Calculated properties

| Formula | Space group | System | Method | Remark | Result |
|---|---|---|---|---|---|
| beta-Ga2O3 | C2/m | Mo on Ga's site, charge +1, spin 1, on the Ga site with 6 O at a mean 2.00 Å, about C1 symmetry, nucleus: Ga with 6 O at 1.92 to 2.08 Å, 3.09 Å from the atom with the most spin | PBEsol on HSE06 geometries | - | ⁶⁹Ga quadrupolar coupling constant CQ 12.2 MHz; local spin population from Voronoi analysis 0.015 electrons |
| amorphous SiO2 with 4.1 OH per nm² | - | reaction O-H* + O-SiMe(OMe)2* → (O)2SiMe(OMe)* + MeOH (later ligand exchange; following O-H* + SiMe(OMe)3 → O-SiMe(OMe)2* + MeOH; the grafted Si is bonded to one O of the surface), 1.45 nm² cell | r²SCAN+rVV10 | one patch of a glass that a learned potential made | highest occupied orbital energy E_HOMO of the unreacted slab (vacuum level at zero) -7.55 eV; position of the initial slab's lowest empty electronic state relative to E_vac -1.31 eV; transition-state shift in the cell's outward dipole with respect to the surface before the reaction step -0.11 e Å |
| ScAl | Pm-3m | Ga_Sc | PBEsol on r²SCAN geometries | not checked against measurements | Ga impurity formation energy, referenced to bulk Ga and bulk Sc 1.05 eV |
| hexagonal lanthanum sesquioxide | - | Al_La–Y_La complex, charge +1, spin 1/2, about C1 symmetry, nucleus: La with 7 O at 2.35 to 2.69 Å, 2.6 Å from the atom with the most spin | r²SCAN on HSE06 geometries | a lower, rearranged state exists | local spin population from Voronoi analysis -0.004 electrons |